{"compound": "Co5PtAl8", "space_group": "P2/m", "method": "PET-OMat-S (machine-learned potential)", "Debye temperature from elastic constants [K]": 506.5}
{"compound": "LiSr4B3N6", "space_group": "Im-3m", "system": "neutral v_B, 28-atom simulation cell", "method": "DFT-HSE06", "remark": "doubtful", "calculated maximum gap around the Fermi energy [eV]": 1.436}